Simulation summary

| formula | symmetry | theory | result |
|---|---|---|---|
| Bi2SrTe4 | R-3m | r²SCAN+rVV10 | centroid of the Sr-projected phonon DOS 110 cm⁻¹; centroid of the Bi-projected phonon DOS 69 cm⁻¹; centroid of the Te-projected phonon DOS 91 cm⁻¹ |
| Ta2La2SrN6 | I4/mmm | r2SCAN | centroid of the Sr-projected phonon DOS 139 cm⁻¹; centroid of the La-projected phonon DOS 128 cm⁻¹; centroid of the Ta-projected phonon DOS 174 cm⁻¹; centroid of the N-projected phonon DOS 442 cm⁻¹ |